{"compound": "the reaction Co(CO)2* → Co(CO)* + CO* on Si-terminated CoSi2(111)", "method": "RPBE//rev-vdW-DF2", "remark": "this method puts whole depositions too far uphill", "energy change of the surface reaction, each species adsorbed on its own [eV]": -0.55}
{"compound": "β-phase Si3N4(0001) covered by 6.0 OH and 6.0 NH per nm²", "system": "reaction O-H* + MoO2(acac)2 → O-MoO(OH)(acac)2* (MoO2(acac)2 = bis(acetylacetonato)dioxomolybdenum), slab cell with a surface area of 1.50 nm²", "method": "optB88-vdW//r2SCAN+rVV10", "remark": "not checked against measurements; the slab has a lower form", "ΔE_rxn (separated reactants → adsorbed products) [eV]": -0.80}